{"compound": "LaNi3O12Sb2", "space_group": "P-3", "method": "r2SCAN meta-GGA", "calculated electronic band gap [eV]": 0.00}